First-principles data

When CdTiO2Te [No. 123] is calculated with MACE-MPA-0 (machine-learned potential), the Hill shear modulus is 44.42 GPa, the aggregate Young's modulus Y (VRH) is 115.0 GPa, the elastic stiffness coefficient c11 is 286.1 GPa, the elastic stiffness coefficient c12 is 94.71 GPa, the elastic stiffness coefficient c13 is 18.80 GPa and the elastic stiffness coefficient c33 is 115.7 GPa.
When CuIn3As2Se2 [No. 115] is calculated with DFT (r2SCAN), the atomic volume is 26.5 Å³ per atom.
We ran DFT (r2SCAN) on ScVSn2 [No. 31] (spins alternating (001) planes) (remark: doubtful: it includes the strain energy of another functional's geometry) and found that its ΔE with respect to the FM-initialized state is -26.68 meV per V atom.
We ran DFT-PBEsol on InAlO3 [R32] (-0.5% biaxial strain in the (0001) plane) and found that its calculated E_g is 2.58 eV.